{"compound": "orthorhombic B₂InN₃", "space_group": "Fmm2", "method": "PBE0@PBE", "theoretical smallest valence-to-conduction band gap at the same k-point [eV]": 4.889}
{"compound": "MgMnTe2", "space_group": "Cm", "method": "PBEsol", "ΔEf [eV/atom]": -0.38}
{"compound": "tetragonal CuMnSb", "space_group": "I4̄m2", "system": "[110] axis strained uniaxially by +2%", "method": "PBE", "atomic volume [Å3/atom]": 18.9}
{"compound": "D022 Ni₃Ta", "method": "PBE", "DOS within ~0.2 eV of EF [states/eV per atom]": 0.373, "mean Fermi speed [10⁵ m/s]": 4.390}
{"compound": "monoclinic HfO₄Si", "space_group": "C2", "method": "HSE06", "theoretical E_gap [eV]": 6.30, "experiment": "HfO4Si (amorphous): band gap 6.0 eV"}
{"compound": "Fe3PdNi2", "space_group": "C2/m", "system": "-2% biaxial strain in the (001) plane", "method": "PBEsol", "maximum first-shell bond length around palladium [Å]": 2.653, "(001) out-of-plane strain [%]": 2.049}
{"compound": "Cu3Au-type HfRh₃", "system": "pressurized to 20 GPa", "method": "PBE", "theoretical E_gap [eV]": 0.00, "experiment": "HfRh3 (Cu3Au type, Pm-3m) at ambient pressure: band gap 0 eV (a metal, no gap)"}
{"compound": "TaNb3N4", "space_group": "P-6m2", "system": "-0.75% uniaxial strain along [0001]", "method": "PET-OMAD-S (machine-learned potential)", "atomic volume [Å3/atom]": 10.6}